Compound	Symmetry	Functional	Remark	Effective mass of electrons [m_e]
FrRuCl6	R-3, #148	r²SCAN	not the ground state; doubtful	1.82
Pb4Se2STe	Pm, #6	r²SCAN	doubtful: it relaxed to a cell whose proportions differ from the given one's by over 8%	0.47
Ca4N2HI	R-3m	LDA (VWN)	-	0.74
BaB2C2	I4/mcm, #140	mTASK	-	0.77
SrPtH4	Immm	r²SCAN	-	0.30
Na2InScSeS3	Pm, #6	r²SCAN	-	0.43
MgZnSi2O6	I222, #23	TASK	-	0.55
MgAl2GeN4	I-42m	GGA-PBEsol	-	0.33
Cs2Ge2BrCl5	Cm, #8	LDA	-	0.85
Li2SOH2	Pmn21, #31	LDA	-	0.52
Al5P4As	I-4m2, #119	GGA-PBEsol	doubtful	0.34
MgNb2O6	Amm2, #38	HISS	doubtful	1.75
Hg2Zn3S4Se	R3m	AK13	-	0.25
Rb2K3LiO2Te	Pmm2, #25	SCAN+rVV10	-	0.43
Sb2O2S	P21/m, #11	LDA	-	0.43
Ca3SSe2	P-3m1, #164	mTASK	-	0.42
MgPb3SeSTe2	Pm, #6	HLE17	-	0.48
Ga2Al2B3As7	I-4m2, #119	r²SCAN	-	0.28
ScIn2AlN4	R3m	GGA-PBEsol	-	0.38
K2GeF6	Fm-3m, #225	r²SCAN	-	0.67
Zn2InAl3O8	R-3m, #166	r²SCAN	-	0.33
BeCd5Se2Te4	P3m1	r²SCAN	-	0.12
wurtzite-kesterite Ag2ZnSnS4	-	r²SCAN+D3(BJ)-ATM	-	0.16
AgCdIrH6	F-43m	HSE	-	0.58
Li2MgCdN2	R3m	r²SCAN	-	0.16
ZnHgSSe	Cc	GGA-PBEsol	doubtful: the gap is so narrow that the bands may be inverted	0.03
HfPt2S3Se3	Cm, #8	vdW-DF3-opt2	-	0.40
NaAlSe2	C2, #5	r²SCAN	-	0.37
Lu2NbVO8	I-4, #82	r²SCAN	-	3.06
Hf2SnZrSe8	P3m1, #156	r²SCAN	-	0.50
Mg2PbSiSb4	I-4, #82	HISS	-	0.28
Ag2In2Te3Se	C2, #5	r²SCAN+D3(BJ)	-	0.06